| crystal | symmetry | theory | DOS near E_F (about ±0.2 eV) [states/eV per atom] |
|---|---|---|---|
| Hf2Ti2BiSb | I4mm, No. 107 | vdW-DF3-opt1 | 0.638 |
| Cu2Ge | P4/nmm, No. 129 | r2SCAN meta-GGA | 0.331 |